Simulation summary

- hexagonal wurtzite Al$_{0.67}$Sc$_{0.33}$N with compensating cation and N vacancies at sublattice site fractions of 2.08% and 2.08% respectively, relaxed lattice parameters and positions (zero stress), one Al$_{31}$Sc$_{16}$N$_{47}$ SQS, no configurational averaging: r2SCAN+rVV10 effective coordination number of aluminum 3.9, d$_{mean}$(Al), bond length 1.900 Å, effective coordination number of scandium 4.0, d$_{mean}$(Sc), bond length 2.081 Å, effective coordination number of nitrogen 3.7, d$_{mean}$(N), bond length 1.941 Å
- InP(100)-(2×2), ending in P dimers with one H each, etch step *In + *PH + HF(g) + HF(g) → *In-F + *PH-H + HF(g) (HF splitting its H-F bond over In and PH, with a second HF as the proton's relay), surface unit cell of 1.39 nm²: transition-state theory on HSE06-D3(BJ)//r2SCAN+rVV10 (remark: not checked against measurements) log10(k/s⁻¹) from the adsorbed state at 25 °C -2.0, log10(k/s⁻¹) from the adsorbed state at 250 °C 4.2, log10(k/s⁻¹) from the adsorbed state at 600 °C 7.5
- TaN (tantalum mononitride) (space group P-6m2, #187), WC-type, (10-11)[-12-10] shear, other stress components relaxed: DFT (r2SCAN) E$_{strain}$ at shear strain γ = 1.4% 1.6 meV/atom, E$_{strain}$ at shear strain γ = 3.5% 9.8 meV/atom, E$_{strain}$ at shear strain γ = 7% 39.4 meV/atom, E$_{strain}$ at shear strain γ = 10.5% 87.2 meV/atom, E$_{strain}$ at shear strain γ = 14% 149.6 meV/atom, E$_{strain}$ at shear strain γ = 17.5% 220.5 meV/atom
- alpha-quartz SiO2 (space group P3221), Sb on Si's site, charge +1, atom: Si with 4 O at 1.60 to 1.67 Å, 3.2 Å from the defect: DFT (r2SCAN) ground-state partial charge on silicon from Bader analysis 3.23 e, Si Bader charge variation ΔQ with respect to the perfect lattice 0.00 e